1. hafnium molybdate, V_O⁰ center (2-fold site) in a sheet, 33-atom cell: SCAN EA 5.36 eV
2. double perovskite barium holmium tantalate(110) surface, 11.9 Å film: HSE06 EA 2.54 eV